With hybrid DFT (HSE06), we obtain for Fe on Ga's site next to a vacancy of N in wurtzite GaN [P63mc] (charge +3, spin 5/2, about C3v symmetry, nucleus: Ga with 4 N at 1.94 to 1.96 Å, 4.11 Å from the atom with the most spin, mean of 3 alike) (remark: the isotropic part lacks core polarization) a principal ⁶⁹Ga hyperfine value (smallest in size) of 0.10 MHz, a principal ⁶⁹Ga hyperfine value (middle in size) of -0.67 MHz and a principal ⁶⁹Ga hyperfine value (largest in size) of -0.69 MHz.